Computed values

optB88-vdW run on ordered Ga0.5Al0.5N (P3m1) finished: hole mass (harmonic mean over directions) = 0.622 m_e
PBEsol run on Al3PAs2 (P3m1) finished: hole mass (harmonic mean over directions) = 0.255 m_e, shear modulus (Hill average) = 41.71 GPa, Young's modulus (Hill average) = 105.8 GPa, elastic constant C11 = 139.8 GPa, elastic constant C12 = 48.76 GPa
LDA run on NaCrSe2 (R-3m), +0.75% uniaxial strain parallel to [1-100] (remark: doubtful) finished: hole mass (harmonic mean over directions) = 2.761 m_e
PBEsol run on CsRbAgSbCl6 (F-43m) finished: hole mass (harmonic mean over directions) = 0.359 m_e
mBJ run on CaCrO4 (I4_1/amd), -0.75% (001) biaxial strain (remark: doubtful) finished: hole mass (harmonic mean over directions) = 6.088 m_e
PBE run on Sc2InGa3N6 (P31m) (remark: doubtful) finished: hole mass (harmonic mean over directions) = 0.873 m_e
LDA run on B3N2P (Imm2), +1.6% uniaxial strain along [100], other dimensions held (remark: doubtful) finished: hole mass (harmonic mean over directions) = 0.354 m_e
r2SCAN run on zinc-blende AlAs (F-43m), +1.6% equibiaxial strain in (110), other strain components zero finished: hole mass (harmonic mean over directions) = 0.258 m_e, energy relative to the unstrained cell = 6.498 meV/atom, mean in-plane stress, positive in tension = 2.809 GPa
r2SCAN run on Sc2In3Al2N7 (R3m), +1% uniaxial strain parallel to [0001] finished: hole mass (harmonic mean over directions) = 0.606 m_e, energy relative to the unstrained cell = 1.309 meV/atom, uniaxial stress, positive in tension = 4.107 GPa
PBEsol run on Ga2AlN3 (Cm) finished: hole mass (harmonic mean over directions) = 0.519 m_e
PBE+D3(BJ) run on As2Se3 (C2/m), +2% uniaxial strain along [001] (remark: doubtful: the k-points may have missed a band edge, or a crossing of bands) finished: hole mass (harmonic mean over directions) = 0.242 m_e
r2SCAN run on ordered Ga0.75Al0.25P (Cm) finished: hole mass (harmonic mean over directions) = 0.258 m_e
r2SCAN+rVV10 run on SnHfS4 (P-3m1) finished: hole mass (harmonic mean over directions) = 0.922 m_e
GLLB-SC run on SiC3 (Imm2), +3% uniaxial strain parallel to [100] finished: hole mass (harmonic mean over directions) = 0.424 m_e
r2SCAN run on Ca2TiSnO6 (P4/mmm) (remark: doubtful) finished: hole mass (harmonic mean over directions) = 1.146 m_e
rev-vdW-DF2 run on ordered Sn0.5Ge0.5Se (Pmc2_1), constrained to the SnGeS2 lattice (remark: doubtful: the gap is so narrow that the bands may be inverted) finished: hole mass (harmonic mean over directions) = 0.247 m_e
PBE run on ordered Sc0.25In0.75N (Cm), +2.4% equibiaxial strain in (001), other strain components zero (remark: doubtful) finished: hole mass (harmonic mean over directions) = 0.325 m_e
TPSS run on Sc2YAlO6 (P-6m2) (remark: doubtful) finished: hole mass (harmonic mean over directions) = 2.589 m_e
PBEsol run on InAlO3 (R3c), constrained to the ScAlO3 lattice finished: hole mass (harmonic mean over directions) = 2.384 m_e
r2SCAN run on Zn2InAl3O8 (R-3m), at p = 4 GPa finished: hole mass (harmonic mean over directions) = 1.753 m_e
LDA run on YInGa2O6 (P-3m1), -1.5% biaxial strain in the (0001) plane finished: hole mass (harmonic mean over directions) = 1.891 m_e
PBE run on GaCrO3 (R3c) finished: hole mass (harmonic mean over directions) = 2.999 m_e, largest spin moment on one atom = 2.429 μB
PBEsol run on cubic MgPb2TeO6, +0.75% (001) biaxial strain (remark: doubtful) finished: hole mass (harmonic mean over directions) = 1.492 m_e
optB88-vdW run on GaAl2BN4 (Pmm2), at 2 GPa finished: hole mass (harmonic mean over directions) = 1.496 m_e
PBE run on Zn4SSe2Te (P3m1), +2.4% biaxial strain in the (0001) plane, other dimensions held (remark: doubtful: the gap is so narrow that the bands may be inverted) finished: hole mass (harmonic mean over directions) = 0.234 m_e
BLYP run on BeCdSeS (Pmm2) finished: hole mass (harmonic mean over directions) = 0.371 m_e
PBE+D2 run on Zr2Br5Cl3 (P1) (remark: doubtful) finished: hole mass (harmonic mean over directions) = 1.598 m_e
PBEsol run on YSb5O12 (R-3m) finished: hole mass (harmonic mean over directions) = 1.401 m_e
LAK run on cubic PbHfO3 (remark: doubtful) finished: hole mass (harmonic mean over directions) = 1.596 m_e
LDA run on CaCl2, two-dimensional (2D) nanosheet, uniaxial strain ε_yy = +1.5%, y in-plane and ⊥ shortest lattice vector (remark: doubtful) finished: hole mass (harmonic mean over directions) = 3.016 m_e
PBE+D3 run on ZnAl6SiN8 (Pm) finished: hole mass (harmonic mean over directions) = 1.248 m_e
PBE+U run on Pb2ZrTiO6 (P4/mmm) finished: hole mass (harmonic mean over directions) = 0.447 m_e